When S on N's site next to Zr on Al's site in wurtzite AlN (P63mc) (charge -1, spin 1/2, about C1 symmetry, nucleus: Al with 3 N at 1.85 to 1.87 Å and 1 S at 2.18 Å, 3.77 Å from the atom with the most spin) is calculated with HSE06 hybrid DFT (remark: the ground state is unsure), the ²⁷Al quadrupolar coupling constant is 7.75 MHz, the η$_{Q}$ is 0.39, the Voronoi atomic spin population ρ is 0.013 electrons, the net s-electron spin within the atom's projector augmented-wave sphere is 0.002 electrons, the p-orbital spin population in the atom's PAW sphere is 0.004 electrons and the integrated d spin density inside the atomic PAW sphere is 0.001 electrons.

We ran DD-PBE0 on HSE06 geometries on Zr on Al's site next to Zr on Al's site in α-Al2O3 (R-3c) (charge -1, spin 1/2, about Ci symmetry, nucleus: Al with 6 O at 1.85 to 2.00 Å, 3.55 Å from the atom with the most spin, mean of 2 alike) and found that its ²⁷Al quadrupolar coupling constant is -4.49 MHz and its Voronoi atomic spin population ρ is 0.001 electrons.